Calculated properties

[r2SCAN ΔSCF] wurtzite AlN [P63mc], Hf on Al's site next to O on N's site, charge -2, atom: O with 3 Al at 1.78 to 1.99 Å, 1 Hf at 2.09 Å and 1 N at 2.31 Å, part of the defect (remark: such values missed their lab check): ΔEB(O 1s) relative to O_N (q = +1) = -4.32 eV, initial-state contribution to the O 1s core-level shift relative to substitutional O on the N site in charge state +1 = -4.17 eV, core-hole screening contribution to the O 1s binding-energy shift with respect to substitutional O_N with charge +1 = -0.15 eV
[r²SCAN] Si-doped monoclinic Hf0.75Zr0.25O2 (P21/c) with 6.25% of cation sites substituted, fully relaxed, single Hf23Zr7Si2O64 SQS (remark: not checked against measurements): calculated Eg (counting any defect levels) = 4.56 eV
[DD-RSH-CAM] rhombohedral Pb2ZrTiO6 [R3m, rhombohedral], Cu_i (remark: a lower state may be missing; less sure for a partly filled d or f shell; a charge may not be stable; this method missed its lab check): ε(2+/3+) − Ev = 0.07 eV
[optB88-vdW//rev-vdW-DF2] the reaction MoO2I2* → MoO2I* + I* on Mo/Si-terminated tetragonal MoSi2(110) (remark: the same calculation in rev-vdW-DF2 missed its lab check; it probably has a faster way to split): barrier height from the adsorbed reactant to the transition state = 0.16 eV, transition-state energy relative to the gas-phase reactant = -4.25 eV
[r2SCAN ΔSCF] InP, In_P, charge +4, atom: P with 5 In at 2.56 to 2.88 Å, 2.9 Å from the defect (remark: such values missed their lab check, which had only other elements; one k-point can split like atoms by about 0.3 eV): P 2p binding energy shift with respect to the pristine bulk = 1.16 eV, initial-state contribution to the P 2p core-level shift relative to the perfect crystal = 1.29 eV, final-state contribution to the P 2p core-level shift relative to the perfect crystal = -0.13 eV
[ωB97X-D3(BJ)] ligand exchange V(N(CH3)2)4 + AlH3 → VH(N(CH3)2)3 + AlH2(N(CH3)2) in the gas phase: reaction entropy ΔSr (298 K, 1 bar) = 34.7 J/(mol K), vibrational zero-point term in ΔrH = 6.0 kJ mol⁻¹
[PBEsol on rescaled r2SCAN geometries] trigonal Ta2C [P-3m1, trigonal], interstitial chlorine (Cl_i) diffusion, in its equilibrium configuration Cl kicks out a host C atom and occupies its site (remark: not checked against measurements; the lowest interstitial has a host atom off its site, which may take a high barrier to reach; in the undisturbed crystal it would dissolve less, bind to vacancies more strongly and perhaps move faster; one hop wasn't confirmed by a DFT saddle, so a barrier may be higher; reaching this path from the most stable site may cost more): migration barrier for 3D diffusion without ZPE correction = 3.86 eV, 3D diffusion barrier with r2SCAN zero-point correction = 3.85 eV
[r2SCAN+rVV10] B3 (zinc blende) AlN containing 6.25 at.% substitutional Ca (cation-site basis) and 2.08% compensating V_N (N-site basis), fully relaxed, single Al45Ca3N47 SQS (remark: not checked against measurements): total energy relative to the wurtzite structure = 58.9 meV per formula unit
[harmonic transition-state theory on r2SCAN+rVV10//rev-vdW-DF2] RuO4* → RuO3* + O* reaction on N(CH3)2-precovered (4.1 N(CH3)2/nm²) RuSi(110) of CsCl type with Ru/Si termination, slab area 0.97 × 10⁻¹⁴ cm² per cell (remark: the same calculation in rev-vdW-DF2 missed its lab check on clean surfaces' barriers; the surface itself rearranges; the layer rearranges into a higher form than its reference, and a lower one may exist; an adsorbed state may be short-lived; only an estimate, as no saddle converged; may be too fast, as any rise to the separated fragments isn't counted): lg(k_fwd/s⁻¹) at 200 °C = 4.0, lg(k_fwd/s⁻¹) at 300 °C = 5.7, lg(k_fwd/s⁻¹) at 400 °C = 6.8
[r2SCAN with a full core hole] amorphous In-Ga-Zn-O (In:Ga:Zn = 1:1:4), O atom (neighbours Ga at 1.90 Å (which has 4 O), Zn at 2.03 Å (4 O), Zn at 2.14 Å (4 O), In at 2.17 Å (4 O)), non-defective cell, melt-quench realization 6, spectrum broadened by 1 eV, photon energies calibrated using the experimental ZnO peak (remark: such values missed their lab check; a learned potential made the glass): leading-edge position of the O K-edge XAS at σ_abs = 0.25 Mb = 531.96 eV, E_centroid (O K-edge XAS, 528–548 eV) = 538.44 eV, O K-edge XANES peak energy (peak 1 of 3) = 535.1 eV, O K-edge absorption peak energy (2nd of 3 peaks) = 537.6 eV, energy of the 3rd of 3 absorption maxima at the oxygen K edge = 544.4 eV
[r2SCAN+rVV10] otherwise hydrogen-saturated 2×1 silicon (001) surface, band of the antisymmetric deformation of GeH3 bonded to Ge (2 modes per cell) at the reacting site after the step GeH4(g) → GeH3* + H* (at the two atoms of one dimer (bare Ge and bare Ge)), computational cell 2.4 nm² in area (remark: not checked against measurements; the product may have lower forms): out-of-plane IR intensity per cell = 2.5 km/mol
[r²SCAN] RhAl [Pm-3m], Cd on Al's site, rich limits set by the pure elements or spontaneous vacancies, ignoring other compounds (remark: not checked against measurements): solution energy of Cd under Rh-rich conditions, relative to bulk Cd = -0.04 eV, solution energy of Cd under Al-rich conditions, relative to bulk Cd = 1.74 eV
[LAK on r2SCAN geometries] amorphous In-Ga-Zn-O (In:Ga:Zn = 2:3:1), O atom (bonded to 2 In, 1 Ga and 1 Zn; 3.82 Å from the defect) at interstitial H (charge +1; as a hydroxyl; nearest metals Ga at 2.4 Å, Ga at 2.6 Å, In at 2.7 Å, Ga at 2.8 Å and Ga at 3.0 Å) (remark: such values missed their lab check; a learned potential made the glass; the sign means little, as η is near 1): ¹⁷O QCC (C_Q) = -2.38 MHz
[RPBE] interstitial H at the coincidence interface of Si-terminated NiSi2(111) with O-terminated α-quartz SiO2(0001), one impurity atom per 0.88 nm², near-coincidence match of 7:4 surface cells, in-plane rotation 19.1°, misfit accommodated by straining SiO2 2.4% and 2.4% (remark: not checked against measurements; an idealized interface, with no sites tried inside the SiO2; the partner has distorted): segregation energy at the most stable site, relative to an interstitial site in bulk NiSi2 (negative = favourable) = -1.81 eV
[HSE06-D3(BJ)//r2SCAN+rVV10] hydroxylated α-Al2O3(0001), with 15.3 bridging OH per nm², reaction O-H* + AlMeCl2 → O-AlCl2* + CH4 (first ligand exchange), simulation box cross-sectional area: 1.37 nm2: E_LUMO of the reacted slab vs. vacuum (any gas-phase product removed) = -1.62 eV
[rev-vdW-DF2] the reaction Ru(acac)2(CO)2* + H* → Ru(acac)(CO)2* + Hacac* on Ru(10-15) precovered with 8.9 H per nm², 1.69 nm² cell, Hacac: acetylacetone (enol), acac: acetylacetonate (remark: this method missed its lab check on clean surfaces' barriers; DFT didn't follow the whole path): ETS − EIS, with the reactants adsorbed separately as the initial state = 1.17 eV
[detailed balance with unit sticking on optB88-vdW//rev-vdW-DF2] CH2CHCHCH2 adsorbed on the Rh(100) surface (remark: the same calculation in rev-vdW-DF2 missed its lab check on binding energies): log10 of the thermal desorption rate constant k_des in s⁻¹ at 200 °C = -9.8, log10 of the thermal desorption rate constant k_des in s⁻¹ at 300 °C = -5.0, log10 of the thermal desorption rate constant k_des in s⁻¹ at 400 °C = -1.7
[RPBE ΔSCF on r2SCAN+rVV10 geometries] bare Cu(111) surface, surface Cu atom (bonded to 9 Cu, and to N of the adsorbate; 0.3 Å above the adsorbate-free surface's top heavy atom; Cu-Cu 2.53 to 2.67 Å, Cu-adsorbate N 2.10 Å; one of 2 alike) beside intact adsorbed W(NtBu)2(NMe2)2, adsorbed at an areal density of 0.67/nm² (remark: its lab check passed, but had no case like this): Cu 2p3/2 BE (vs. EF, one-point calibration to experiment) = 932.69 eV, Cu 2p3/2 binding energy shift relative to the substrate peak = -0.12 eV
[transition-state theory with Eckart tunneling on ωB97M-V//ωB97X-D3(BJ)] gas-phase ligand exchange Ti(CH3)2Cp2 + Si2H6 → TiH(CH3)Cp2 + CH3SiH2SiH3 (remark: not checked against measurements): log₁₀ of the rate coefficient in cm³ molecule⁻¹ s⁻¹ at 100 °C in the high-pressure limit = -34.2, log₁₀ of the rate coefficient in cm³ molecule⁻¹ s⁻¹ at 200 °C in the high-pressure limit = -30.3, log₁₀ of the rate coefficient in cm³ molecule⁻¹ s⁻¹ at 300 °C in the high-pressure limit = -27.8, log₁₀ of the rate coefficient in cm³ molecule⁻¹ s⁻¹ at 400 °C in the high-pressure limit = -25.9
[one-shot HSE06 on r2SCAN+rVV10 orbitals and geometries] unsupported 8-cation-layer Hf0.5Zr0.5O2 (100) slab cleaved from the tetragonal P42/nmc phase, indices defined for lattice constants 3.6, 3.6, 5.2 Å, hafnium and zirconium occupying alternate planes, nothing adsorbed (remark: not checked against measurements; it may have no barrier to the lower form; only metastable; the k-mesh can miss a band edge): EA (average of both surfaces) = 2.15 eV
[r2SCAN+rVV10] InN(0001)-(2×2)-In_ad, clean surface, reaction N2H4(g) → N2H3* + H* (dissociative adsorption; N2H3 goes to the In rest atom and H to the In adatom) at an adatom and the nearest rest atom (bare In and bare In), slab model with a 1.30 nm² lateral cell (remark: this method missed its lab check on barriers; its electronic state is in doubt): TS energy vs. separated reactants = -0.32 eV, energy barrier of the reverse step = 0.87 eV
[r²SCAN] AlAs, nearest-neighbor Vac_Al–H_i pair, charge -2, C3v symmetry, local vibrational mode: the 2nd highest of 2, a bend or wag of H across its bond to As, 2-fold degenerate: ω_harm = 532 cm-1, harmonic vibrational frequency (64-site supercell, single k-point) = 517 cm-1
[r2SCAN+rVV10] initially bare Au(100), after adsorbing 11.9 Cl per nm², 1.34 nm² cell (remark: a rebuilt layer, which a real surface needn't reach; this method missed its lab check on level shifts): work function (WF) = 6.85 eV, ΔWF vs. unmodified surface = 1.73 eV
[r²SCAN] amorphous Ga-Zn oxide (Ga:Zn = 2:1), O atom (bonded to 3 Ga; to 3 Ga and 1 Zn without the defect; 2.96 Å from the defect) at interstitial H (charge +1; as a hydroxyl; nearest metals Ga at 2.3 Å, Ga at 2.4 Å, Ga at 2.6 Å, Ga at 3.3 Å and Ga at 3.3 Å) (remark: not checked against measurements; a learned potential made the glass; without the cell's charged background, about 0.2 eV higher per unit of positive charge; with the core hole its sign may differ): initial-state O 1s core-level binding energy shift relative to the O average in the defect-free film = 0.34 eV, initial-state ΔBE(O 1s) vs. the same atom without the defect = 0.10 eV
[HISS] a Si vacancy near the interface of SiO2 on 4H-SiC(1-100), 1.0 Å into the 4H-SiC from interface 1, at a site bonded to 3 C + 1 O, Fermi level at the VBM of 4H-SiC, against Si (remark: one site in one model; the defect moves or rebonds away from this site; includes a wider rearrangement of the stack; not checked against measurements): defect formation energy in charge state +2 = 3.19 eV, defect formation energy in charge state +1 = 4.25 eV, defect formation energy in charge state 0 = 6.28 eV, defect formation energy in charge state -1 = 8.82 eV
[harmonic transition-state theory on RPBE//rev-vdW-DF2] breakdown of CHCHCCHCC already adsorbed on iridium (100) into CCHCC* and C2H2*: lg(k_fwd/s⁻¹) at 200 °C = -0.2, lg(k_fwd/s⁻¹) at 300 °C = 2.1, lg(k_fwd/s⁻¹) at 400 °C = 3.8, log10 of the reverse rate constant in s⁻¹ at 300 °C, per site at unit coverages = 1.8
[B3LYP-D4/C-PCM] wet-etch step in which H3PO4 in water breaks the W-O bond of the WO3 cluster model WO2(OH)-OWO2OH, with 4 extra explicit water molecules and 1 M etchant, route where the new group first attaches to the metal (remark: this method missed its lab check; B3LYP-D4 and ωB97M-V disagree, so the saddle may be misplaced; the metal has fewer neighbors than in many solids, so may react far more easily than its film; the metal may hold too few waters; ωB97M-V's barriers on metals are below measured ones; forms with a further bridge, which can be much lower, were left out): ΔG at 25 °C from the lower to the upper of the two points defining the ωB97M-V barrier = 16.6 kJ mol⁻¹
[HSE06 on r2SCAN geometries] amorphous In-Ga-Zn-O (In:Ga:Zn = 4:1:1), O atom (bonded to 1 In, 1 Ga and 1 Zn; 3.92 Å from the defect) at an O vacancy (charge 0; the missing O was bonded to 2 In, 1 Ga and 1 Zn; nearest metals Zn at 1.7 Å, Ga at 2.0 Å, In at 2.4 Å, In at 2.6 Å and Ga at 3.2 Å) (remark: such values missed their lab check; a learned potential made the glass): ¹⁷O QCC (C_Q) = 5.02 MHz
[PBEsol ΔSCF on r2SCAN geometries] monoclinic HfO2, nearest-neighbor Ba_Hf–Si_Hf pair, charge -2, atom: Si with 5 O at 1.65 to 1.89 Å, part of the defect (remark: such values missed their lab check; the frozen core may make Si's shifts 10 to 20% too large): ΔEB(Si 2p) relative to Si_Hf (q = 0) = -0.45 eV
[GGA-PBEsol] orthorhombic TiSi [Pnma, orthorhombic], Si lattice sites left vacant at random, 6.2 per 100 lattice sites, i.e. 12% of the Si sublattice, ferromagnetic initialization (remark: relaxed without spin): site-averaged absolute magnetic moment = 0.00 μ_B, maximum magnitude of the on-site magnetic moment = 0.11 μ_B
[HSE] 4H-SiC [P63mc], vanadium (V, which isn't a vacancy) on Si's site next to a vacancy of C, on the hexagonal site of C and the hexagonal site of Si, net spin 1 μB at charge +2 and 2 μB at charge +1, in a metastable form at charge +2: ε(+/2+) − Ev = 0.15 eV, Ec − ε(+/2+) = 2.99 eV
[r²SCAN] a-InZnO (In:Zn = 5:1), In atom (bonded to 5 O; 3.42 Å from the defect) at an O vacancy (charge +2; the missing O was bonded to 3 In and 1 Zn; nearest metals Zn at 2.1 Å, In at 2.4 Å, In at 2.5 Å, In at 2.6 Å and In at 3.1 Å) (remark: such values missed their lab check, which had only other elements; a learned potential made the glass): indium-115 quadrupolar coupling C_Q = 283 MHz, EFG asymmetry parameter η = 0.80